We ran r²SCAN+rVV10 on the reaction N-SiCl3* + NH2 → N-SiCl2(NH2)* + Cl (ligand's substitution by a radical; following N-H* + SiCl4 → N-SiCl3* + HCl; the grafted Si is bonded to one NH of the surface) on (0001) surface of β-Si3N4 covered by 6.0 NH2 and 6.0 NH per nm² (A = 1.50 nm² per surface cell) and found that its zero-point-energy correction to the energy barrier from the initial state of the path is 0.04 eV, its ZPE(TS) − ZPE(separated reactants) is 0.11 eV and its ZPE correction to the reaction energy, separated reactants → separated products is 0.16 eV. We ran transition-state theory with Eckart tunneling on ωB97M-V//ωB97X-D3(BJ) on the protolytic elimination of HCl from TaCl5 + CH3CH2OH to form Ta(CH3CH2O)Cl4 in the gas phase (remark: this method missed its lab check on rates; overstated, as the saddle lies below the reactants) and found that its log10 k at 100 °C (high-pressure limit, k in cm³ molecule⁻¹ s⁻¹) is -12.9, its log10 k at 200 °C (high-pressure limit, k in cm³ molecule⁻¹ s⁻¹) is -13.2, its log10 k at 300 °C (high-pressure limit, k in cm³ molecule⁻¹ s⁻¹) is -13.4 and its log10 k at 400 °C (high-pressure limit, k in cm³ molecule⁻¹ s⁻¹) is -13.5. When the band of the O-H stretch of hydrogen-bonded OH bonded to Si (11 modes per cell) at the reacting site before the step O-H* + HfCl4 → O-HfCl3* + HCl on 4H-SiC(0001) surface with each topmost Si atom terminated by one OH group (in-plane cell area of 1.0 nm²) is calculated with r²SCAN+rVV10 (remark: an idealized termination; rough for a hydrogen-bonded group), the ν_anh (Morse estimate) is 3441 cm-1. When a Pt dopant on a Ti site (PtTi) in rutile (TiO2) (net spin moment: 1 μB for charge +1, 0 μB for charge 0) is calculated with HISS (remark: depends on the cell's size), the mass-weighted lattice relaxation ΔQ between the +1 and 0 charge states is 2.61 amu^½ Å and the largest atom displacement on changing charge state, +1/0 is 0.21 angstrom. When Sc at the Σ3 (112)[1-10] symmetric tilt grain boundary (coherent twin) in bcc Mo (on Mo sites, solute coverage 1.37 atoms/nm²) is calculated with r2SCAN (remark: the solute's site lies off the boundary plane), the nearest-neighbor Sc-Mo distance (shortest) is 2.79 angstrom, the net atomic charge of the Sc solute from Bader analysis is 1.39 e and the dilation normal to the GB plane relative to the clean GB is 0.03 angstrom. When a Pb dopant on a Ga site (PbGa) in hexagonal GaN (charge 0, spin 1/2, about C3v symmetry, nucleus: Pb with 4 N at 2.23 to 2.25 Å, part of the defect, 2.25 Å from the atom with the most spin) is calculated with HSE06 (remark: the isotropic part lacks core polarization), the A_iso(²⁰⁷Pb) is 25158 MHz and the anisotropic ²⁰⁷Pb hyperfine constant b (A∥ = a + 2b) is -3.29 MHz. We ran HSE06 on interstitial H in cubic BAs [F-43m] (net spin 1 μB at charge 0 and 0 μB at charge -1, in a metastable form at charge 0) and found that its mass-weighted lattice relaxation ΔQ between the 0 and -1 charge states is 1.95 amu^½ Å and its largest atom displacement on changing charge state, 0/-1 is 0.44 angstrom. We ran ωB97X-D3(BJ) on the transition state of the gas-phase oxygen transfer Ir(EtCp)(CO) + N2O → IrO(EtCp)(CO) + N2 (step 2 of 2 on the singlet surface) and found that its unsigned imaginary frequency νi is 329 cm-1, its iridium–nitrogen interatomic distance for the additional bond joining the reactants is 1.97 angstrom, its Mayer bond index of the additional Ir–N bond joining the two reactants is 0.61 and its sum of Hirshfeld charges on the atoms of the first reactant is 0.48 e.